1. La5Cu4P4O4Cl2 (No. 139): r2SCAN formation energy -2.18 eV per atom
2. Ba2ThBe2As4 (No. 12): r2SCAN+rVV10 shifted to the HSE06 gap n_∞ 3.31, high-frequency relative permittivity 11.0, refractive index at 589 nm 3.81, Δn(λ → ∞) 0.192, 589 nm birefringence 0.416, photon energy hν at the 1 per micron onset of direct absorption 1.00 eV
3. SrMgI4 (P2/m): r2SCAN with spin–orbit coupling r2SCAN band gap with spin-orbit coupling 3.35 eV
4. dicesium trisulfide (No. 36): r2SCAN+rVV10 average Bader volume per Cs atom 37.6 Å^3, average Bader volume per S atom 30.5 Å^3
5. NaCuAlF6 (No. 163): r2SCAN shifted to the HSE06 gap photon energy hν at the 1 per micron onset of direct absorption 4.47 eV, calculated energy difference ΔE (absorption onset minus band gap) 0.05 eV, photon energy hν at the 10 per micron onset of direct absorption 7.29 eV, direct absorption coefficient at 589 nm 0.00 per μm, ideal PCE at 0.5 μm absorber thickness (direct transitions only) 0.0 %
6. CsGdMo2O8 (No. 13): r2SCAN elastic modulus c44 22.8 GPa, elastic modulus c55 7.2 GPa, elastic modulus c66 11.7 GPa, elastic modulus c15 5.4 GPa, elastic modulus c25 1.8 GPa, elastic modulus c35 -2.5 GPa
7. K2SnI2Cl2 (No. 12): r2SCAN+rVV10 EFG tensor eigenvalue V_zz for K 0.82 ×10²¹ V/m², quadrupole asymmetry parameter for potassium 0.32, absolute value of eQV_zz/h at the potassium nucleus 1.19 MHz, highest nuclear quadrupole resonance frequency of potassium 0.606 MHz, EFG tensor eigenvalue V_zz for Sn -3.09 ×10²¹ V/m², quadrupole asymmetry parameter for tin 0.10
8. Ba2Ir3InSn4 (No. 115): r2SCAN Ba 5d PDOS at E_F (states/eV/Ba atom) 0.59, Ir 5d PDOS at E_F (states/eV/Ir atom) 0.86, In 5s PDOS at E_F (states/eV/In atom) 0.057, In 5p PDOS at E_F (states/eV/In atom) 0.25, Sn 5s PDOS at E_F (states/eV/Sn atom) 0.038, Sn 5p PDOS at E_F (states/eV/Sn atom) 0.53